DFT results

Ni3IrTi4Si4 (No. 6) / MACE-MPA-0 (machine-learned potential) / formation enthalpy: -0.88 eV/atom
Sn3HfO8 (No. 47) / DFT (PBE) (remark: doubtful) / directionally averaged hole effective mass (harmonic mean): 1.782 m0
HfZr3C4 (C2/m) / RPBE / mean density of states in a window of roughly ±0.2 eV centred on E_F: 0.147 states/eV per atom
BAs, sheet / DFT (PBE) / IP: 4.88 eV
MoCrN2 (No. 164), at 8 GPa / DFT (PBE) (remark: doubtful) / volume strain ε_V: -2.196 %
rocksalt silver(I) chloride (No. 225), +4.5% shear strain between [001] and [110] / DFT (r2SCAN) / computed min. direct gap: 3.654 eV [measured: unstrained AgCl (Fm-3m): smallest direct gap = 5.15 eV]
BiPtRhLi (No. 216) / PET-OMAD-S (machine-learned potential) / minimum optical phonon frequency ω_min at the Γ point (imaginary modes negative): 98.25 cm-1
TiHf2Sr3O9 (No. 164) / SevenNet-0 (machine-learned potential) (remark: without LO-TO splitting) / ω_max(Γ): 827 cm-1